DFT results

tetragonal Ca3PN3 in P4/mmm was studied in HSEsol, where its volume per atom equals 15.0 Å3/atom.

Within LDA, NaLiMgSe2 in I-4m2 is found to have a formation energy from the elements of -1.14 eV/atom.

Within AM05, tetragonal ZnLiAsO4 in I-4 is found to have a harmonic average of the effective mass of holes over crystal directions of 3.106 m0.

trigonal Al2BP3 in P3m1 (under biaxial strain of -1.5% in the (0001) plane) was studied in SevenNet-l3i5 (machine-learned potential), where its elastic strain energy equals 3.734 meV/atom and its avg. in-plane stress (+ = tension) equals -2.376 GPa.

Within HSE06, Hf2ZrTiO8 in I-42m is found to have a volume per atom of 10.9 Å3/atom.

hexagonal iridium monoboride in P-6m2 was studied in HSEsol, where its mean density of states in a window of roughly ±0.2 eV centred on EF equals 0.285 states/eV per atom, its average Fermi velocity equals 5.719 10⁵ m/s and its ΔE (vs. P4/nmm phase) equals 9.50 meV/atom.

Within sX-LDA, tetragonal ordered Sn0.5Ge0.5S2 in I-4 (under biaxial strain of +4.5% in the (100) plane) is found to have a theoretical bandgap energy of 2.62 eV.

Within PBEsol, orthorhombic ZrTaN2 in Pmc2_1 is found to have a K0 of 185 GPa.

monoclinic ordered Ge0.625Si0.375 in Cm (+2% (010) biaxial strain, out-of-plane dimension fixed) was studied in HSE06, where its average nearest-neighbor distance equals 2.438 Å, its min. Si–1NN distance equals 2.428 Å and its maximum distance from Si to its first-shell neighbors equals 2.457 Å.

trigonal Cd2MgS3 in P3m1 (under biaxial strain of +2.4% in the (0001) plane) was studied in PBEsol, where its harmonic average of the effective mass of holes over crystal directions equals 0.441 m0, its elastic strain energy equals 8.131 meV/atom and its avg. in-plane stress (+ = tension) equals 2.366 GPa.

Within PBEsol, tetragonal HfScMg in I4mm is found to have a formation energy from the elements of -0.01 eV/atom.

CsCl-type KH in Pm-3m (+2.4% biaxial strain in the (001) plane) was studied in PBEsol (remark: without LO-TO splitting), where its ω_max(Γ) equals 382 cm^-1.

Within optB88-vdW, LaPd2Al in R-3m (remark: without LO-TO splitting) is found to have an ω_max(Γ) of 277 cm^-1.

Within PBEsol, tetragonal ZnLiSbO4 in I-4 (remark: doubtful) is found to have a harmonic average of the effective mass of holes over crystal directions of 4.450 m0.

Within PBEsol, tetragonal Ba2HFI2 in P-4m2 (+1.6% [110] uniaxial strain, lateral dimensions fixed) (remark: without LO-TO splitting) is found to have an ω_max(Γ) of 752 cm^-1.

Within LDA, hexagonal SnNi3La2 in P-6m2 (using the La2Ni3Ge cell parameters) is found to have a mean density of states in a window of roughly ±0.2 eV centred on EF of 0.715 states/eV per atom.